DFT results

Calculations on LiLa2MnO6 (R-3) with r2SCAN+U yield a formation energy from the elements of -2.85 eV per atom.
With PBEsol, we obtain for KSrBi2O6 (Pmc2_1) a formation energy from the elements of -1.57 eV per atom.
Calculations on Ac2BiI2 (R-3m) with vdW-DF3-opt2 yield a formation energy from the elements of -1.28 eV per atom.
With r2SCAN, we obtain for Gd2RuPd (P4/mmm) a formation energy from the elements of -0.55 eV per atom.
Calculations on Cu4BrCl3 (P-43m) with r2SCAN+rVV10 yield a formation energy from the elements of -0.51 eV per atom.
With r2SCAN+rVV10, we obtain for Ba2CaF6 (P2_1/c) a formation energy from the elements of -4.22 eV per atom.
With r2SCAN, we obtain for CsKTl2Cl4 (I4mm) a formation energy from the elements of -1.68 eV per atom.
With r2SCAN+U, we obtain for Ba2MnTeO6 (Fm-3m) a formation energy from the elements of -2.41 eV per atom.